{"compound": "reaction Co(EtCp)* + H* → Co* + EtCpH* on Co/Si-terminated CoSi2(110)", "system": "EtCpH: 1-ethylcyclopentadiene", "method": "r2SCAN+rVV10//rev-vdW-DF2", "remark": "the same calculation in rev-vdW-DF2 missed its lab check", "activation barrier from the separately adsorbed reactants [eV]": 1.01}
{"compound": "reaction MoO2(acac)2* + O* → MoO2(CH3C(O)CC(CH3)O)(acac)* + OH* on Mo(110) precovered with 4.6 O per nm²", "system": "1.75 nm² cell, acac: acetylacetonate", "method": "RPBE//rev-vdW-DF2", "activation barrier from the separately adsorbed reactants [eV]": 1.36}
{"compound": "the reaction H2* + F* → HF* + H* on Si-terminated Mo5Si3(110)", "method": "rev-vdW-DF2", "remark": "this method missed its lab check; DFT didn't follow the whole path", "activation barrier from the separately adsorbed reactants [eV]": 0.90}
{"compound": "the reaction Ir(C2H4)2(acac)* + H* → Ir(C2H4)2* + Hacac* on Ir(211) precovered with 5.5 H per nm²", "system": "1.82 nm² cell, Hacac: acetylacetone (enol), acac: acetylacetonate", "method": "RPBE//rev-vdW-DF2", "remark": "the barrier may be too low, as DFT didn't follow the whole path; DFT didn't follow the whole path", "activation barrier from the separately adsorbed reactants [eV]": 0.86}
{"compound": "reaction NH3* + F* → NH2* + HF* on Ru(0001) precovered with 13.8 O per nm²", "system": "surface cell area 1.02 nm²", "method": "rev-vdW-DF2", "remark": "this method missed its lab check on clean surfaces' barriers; the layer rearranges into a higher form than its reference, and a lower one may exist", "activation barrier from the separately adsorbed reactants [eV]": 0.45, "reverse activation barrier from the separately adsorbed products [eV]": 0.74, "energy of the transition state less that on the clean surface, both relative to the gas [eV]": 1.68}
{"compound": "the reaction ZrF4* + AlI3* → AlFI3* + ZrF3* on Al-terminated D023-ZrAl3(110)", "method": "optB88-vdW//rev-vdW-DF2", "remark": "the same calculation in rev-vdW-DF2 missed its lab check; close to its periodic image, so may depend on the cell's size; further bonds break past the saddle; the top lies below the separated reactants or products", "activation barrier from the separately adsorbed reactants [eV]": 1.30}
{"compound": "reaction Rh(acac)(cod)* + O* → Rh(CH3C(O)CHC(CH2)O)(cod)* + OH* on Rh(111) precovered with 7.6 O per nm²", "system": "1.57 nm² cell, acac: acetylacetonate, cod: 1,5-cyclooctadiene", "method": "optB88-vdW//rev-vdW-DF2", "remark": "the same calculation in rev-vdW-DF2 missed its lab check on clean surfaces' barriers; the layer rearranges into a higher form than its reference, and a lower one may exist; the layer has a lower arrangement that the search missed; the search may have missed a lower arrangement of the layer", "activation barrier from the separately adsorbed reactants [eV]": 1.42}
{"compound": "reaction HCl* + O* → OH* + Cl* on Al/Cu-terminated η2-CuAl(001) (axes b < c < a)", "method": "rev-vdW-DF2", "remark": "this method missed its lab check", "activation barrier from the separately adsorbed reactants [eV]": 0.09}